Simulation summary

DFT-r2SCAN predicts that TaAu4 in I4/m (remark: without LO-TO splitting) has a top zone-centre optical mode of 144 1/cm.
r2SCAN+D3(BJ) gives zirconium ditelluride in R-3m (ε_biax = -0.5% in the (0001) plane) (remark: without LO-TO splitting) a top zone-centre optical mode of 217 1/cm.